DFT results

Al (Fm-3m), In on Al's site at the intrinsic stacking fault on (111), relative to its site in the bulk; RPBE on rescaled r2SCAN geometries (VASP) (remark: not checked against measurements); site energy (1.2 Å from the fault's middle, in hexagonal stacking) -0.058 eV; site energy (3.5 Å from the fault's middle, in cubic stacking) -0.003 eV